Computed values

According to transition-state theory on HSE06-D3(BJ)//r2SCAN+rVV10, the reaction O-H* + MoCl5 → O-MoCl4* + HCl on amorphous SiO2 film surface with an areal OH density of 4.1/nm² (A = 1.45 nm², P = 10 Pa) (remark: r2SCAN+rVV10 missed its lab check on sticking probabilities; a lower path may exist; one patch of a glass that a learned potential made; the slab has a lower form) has an E_a(from adsorbed state, 250 °C) in the Arrhenius rate law of 0.59 eV, a log10 of the first-order rate constant for reaction of the adsorbed species, in s⁻¹, at 250 °C of 7.6, a log10 of the back-reaction rate constant in s⁻¹ at 250 °C of 9.3 and a log10 of the reactive uptake coefficient at 250 °C of -0.3.
At the transition-state theory on rev-vdW-DF2//r2SCAN+rVV10 level, the reaction N-H* + MoCl5 → N-MoCl4* + HCl at a full inhibitor layer of methanesulfonic acid (bound by MeSO3H + NH2* → CH3SO3* + NH3; 3.4 per nm²), less one molecule per cell, on a-Si3N4 with 4.3 NH2/nm² and 4.3 NH/nm² (A = 1.16 nm², P = 10 Pa) (remark: not checked against measurements; its edge-sharing tetrahedra may be unusually reactive; one patch of a glass that a learned potential made; the slab has a lower form; with estimated vibrations) shows an E_a(from adsorbed state, 400 °C) in the Arrhenius rate law of 0.74 eV, a log10 of the first-order rate constant for reaction of the adsorbed species, in s⁻¹, at 400 °C of 7.6, a log10 of the back-reaction rate constant in s⁻¹ at 400 °C of 10.3, an E_a for desorption of the gaseous product (Arrhenius, 400 °C) of 0.90 eV, a log10 of the rate coefficient for desorption of the gaseous product in s⁻¹ at 400 °C of 9.3 and a log10 of the reactive uptake coefficient at 400 °C of -5.6.